First-principles data

Calculations on the gas-phase formation of TaHBr4 and SiBr(CH3)3 from TaBr5 and SiH(CH3)3 via ligand exchange with PBE0-D3(BJ)//ωB97X-D3(BJ) (remark: not checked against measurements) yield a ΔH‡ (298 K, singlet path, vs. separated reactants) of 34.7 kJ mol⁻¹. With PBE0-D3(BJ)//ωB97X-D3(BJ) (ωB97X-V for some structures), we obtain for the Mo(N(CH3)2)3(SiH3) + SiH3N(CH3)2 product channel of the gas-phase Mo(N(CH3)2)4 + Si2H6 reaction (remark: not checked against measurements) an activation enthalpy at 298 K relative to the separated reactants on the triplet surface of 93.9 kJ mol⁻¹. With r2SCAN-D4//ωB97X-D3(BJ), we obtain for the gas-phase abstraction Sn(CH3)4 + CH3 → Sn(CH2)(CH3)3 + CH4 (remark: the same calculation in ωB97M-V missed its lab check on activation energies) an activation enthalpy ΔH‡ at 298 K for the doublet pathway from isolated reactants of 39.7 kJ mol⁻¹. Calculations on the protolytic elimination of HF from Rh(NH2)F5 + NH3 to form Rh(NH2)2F4 in the gas phase with PBE0-D3(BJ)//ωB97X-D3(BJ) (remark: the same calculation in ωB97M-V missed its lab check on activation energies; spin-contaminated) yield an activation enthalpy ΔH‡ at 298 K for the doublet pathway from isolated reactants of -11.1 kJ mol⁻¹.